Calculated properties

At the r2SCAN level, monoclinic Zr2Hf2MgSr3Sb8 (C2/m) shows a mixing energy relative to Mg2HfZrSb4 and Sr2HfZrSb4 in the P2/m structure of 23.71 meV/atom.